{"compound": "Ga2Al3PAs4", "space_group": "R3m", "method": "evGW0@PBEsol", "calculated largest spacing between adjacent energy levels near the Fermi level [eV]": 1.981, "calculated energy separation between the highest filled and lowest empty states [eV]": 1.981}
{"compound": "Ti2Al", "space_group": "P-62m", "system": "neutral Vac(Al) defect, simulation box of 36 atoms", "method": "DFT (PBEsol)", "electronic density of states near the Fermi level (within about 0.4 eV) [states/eV per atom]": 0.989}
{"compound": "Au3InSb2", "space_group": "Cmcm", "method": "HSE06 hybrid DFT", "electronic density of states near the Fermi level (within about 0.4 eV) [states/eV per atom]": 0.313}
{"compound": "C14 Laves phase Mg2Eu(10-10) slab", "system": "slab thickness = 16.2 Å", "method": "DFT (PBEsol)", "net magnetic moment μ [μ_B/atom]": 2.5}
{"compound": "K2LiAg3V2O8", "space_group": "P-4", "method": "DFT (PBEsol)", "remark": "doubtful: the cell and its end members may not have kept one structure", "energy relative to the composition-weighted average of KAg2VO4 and KLi2VO4 in their I-42m forms [meV/atom]": 0.062}
{"compound": "Nb4W3(010) slab", "space_group": "Cm", "system": "slab thickness = 6.4 Å", "method": "HSE06 hybrid DFT", "electronic density of states near the Fermi level (within about 0.2 eV) [states/eV per atom]": 0.843}
{"compound": "In2Al2AsSb3", "space_group": "Pm", "system": "neutral Vac(In) defect (next to 4 Sb), 32-atom host supercell, chemical potentials taken from the elemental phases", "method": "r2SCAN meta-GGA", "formation energy E_f [eV]": 2.4}
{"compound": "SrSi2", "space_group": "R-3m", "system": "K substituting for Sr, 1 in 8", "method": "OFR2", "electronic density of states near the Fermi level (within about 0.4 eV) [states/eV per atom]": 0.189}
{"compound": "HfTa3C2", "space_group": "P63/mmc", "system": "neutral Vac(Ta) defect (6-fold site), simulation box of 48 atoms", "method": "r2SCAN meta-GGA", "electronic density of states near the Fermi level (within about 0.4 eV) [states/eV per atom]": 0.585}
{"compound": "Pb5Se3Te2(010) slab", "space_group": "Immm", "system": "slab thickness = 6.3 Å", "method": "DFT (PBEsol)", "surface energy σ [J/m2]": 0.2}
{"compound": "K2Sc2As2O", "space_group": "I4/mmm", "system": "Ba(K) defect, 1 in every 10 substituted", "method": "r2SCAN meta-GGA", "length of lattice vector a [angstrom]": 4.365, "lattice constant c [angstrom]": 16.91, "average bond length at the dopant site (14 nearest neighbors) [angstrom]": 3.610, "lattice volume change on a per-atom basis [%]": 0.027}
{"compound": "La2GaTe", "space_group": "R-3m", "system": "(11-20) surface, 10.8 Å film", "method": "HSE06 hybrid DFT", "workfunction [eV]": 2.6}
{"compound": "RuCo2PtAl4", "system": "(11-20) slab, approx. thickness: 8 Å, orientation: {110} (parent cubic basis), substitution: Ge for outermost Al", "method": "HSE06 hybrid DFT", "electronic density of states near the Fermi level (within about 0.2 eV) [states/eV per atom]": 0.355}
{"compound": "LaRhNiP2", "space_group": "P4/nmm", "system": "(100) surface, 10.2 Å film", "method": "HISS", "workfunction [eV]": 3.9}
{"compound": "BSe", "space_group": "Fmm2", "system": "ultrathin sheet, layer count 2", "method": "HSE06+D3", "remark": "doubtful: the cell may not be fully relaxed", "conduction band minimum below the vacuum level [eV]": 2.7}
{"compound": "Sc3CuAl2(101) slab", "space_group": "P4/mmm", "system": "slab thickness = 15.3 Å", "method": "r2SCAN meta-GGA", "average distance from each atom to its closest neighbor [angstrom]": 2.783, "separation of the film's two opposite outermost atomic planes [angstrom]": 14.25, "shortest interatomic contact [angstrom]": 2.600}